DFT results

According to detailed balance with unit sticking on r²SCAN+rVV10//rev-vdW-DF2, Al(N(CH$_3$)$_2$)2F(ads) on Ni$_2$Al$_3$(10-11) (Al termination) (remark: the same calculation in rev-vdW-DF2 missed its lab check on binding energies) has a log10 of the desorption rate constant in s⁻¹ at 200 °C of -17.2, a log10 of the desorption rate constant in s⁻¹ at 300 °C of -10.7 and a log10 of the desorption rate constant in s⁻¹ at 400 °C of -6.2.